compound	symmetry	method	remark	energy relative to the composition-weighted average of SrCaGe<sub>2</sub>N<sub>2</sub> and SrCaSi<sub>2</sub>N<sub>2</sub> in their P21/m forms [meV atom⁻¹]
SrCaSiGeN2	Pm	HSE06	doubtful: it includes the strain energy of another functional's geometry	17.32